Computed values

compound  space group  case  theory  remark  result
wurtzite gallium nitride  -  sodium on the gallium site  r2SCAN  this charge state isn't settled  r_min(Na–N), charge state q = +1 2.20 Å; sodium displacement from the lattice site in the +1 charge state 0.02 Å; r_min(Na–N), charge state q = 0 2.19 Å; sodium displacement from the lattice site in the 0 charge state 0.05 Å
β-silicon nitride  -  sodium on the silicon site  DD-RSH-CAM  this charge state isn't settled  r_min(Na–N), charge state q = +3 2.30 Å; sodium displacement from the lattice site in the +3 charge state 2.56 Å; r_min(Na–N), charge state q = 0 2.37 Å; sodium displacement from the lattice site in the 0 charge state 2.24 Å; r_min(Na–N), charge state q = -1 2.20 Å; sodium displacement from the lattice site in the -1 charge state 2.11 Å
h-boron nitride  -  sodium interstitial defect  r2SCAN+rVV10  this charge state isn't settled  r_min(Na–N), charge state q = 0 2.30 Å
YAl3N4  Cm  sodium on the aluminum site, an ordered alloy, on the 2a site with 4 N neighbours at a mean 1.95 Å  DD-RSH-CAM  this charge state isn't settled  r_min(Na–N), charge state q = -2 2.27 Å; sodium displacement from the lattice site in the -2 charge state 0.09 Å
ScAl7N8  Cm  sodium on the scandium site, an ordered alloy  r2SCAN  this charge state isn't settled  r_min(Na–N), charge state q = +4 2.30 Å; sodium displacement from the lattice site in the +4 charge state 1.30 Å; r_min(Na–N), charge state q = -1 2.14 Å; sodium displacement from the lattice site in the -1 charge state 0.06 Å
Al7BN8  Cm  sodium interstitial defect, an ordered alloy  DD-RSH-CAM  this charge state isn't settled  r_min(Na–N), charge state q = +1 2.01 Å; r_min(Na–B), charge state q = -1 2.03 Å; r_min(Na–N), charge state q = -3 2.07 Å
InAl7N8  Cm  Na on Al's site, an ordered alloy, on the 2a site with 4 N neighbours at a mean 1.91 Å  HSE06  this charge state isn't settled  r_min(Na–N), charge state q = +1 2.24 Å; sodium displacement from the lattice site in the +1 charge state 0.06 Å; r_min(Na–N), charge state q = -1 2.21 Å; sodium displacement from the lattice site in the -1 charge state 0.02 Å; r_min(Na–N), charge state q = -2 2.20 Å; sodium displacement from the lattice site in the -2 charge state 0.04 Å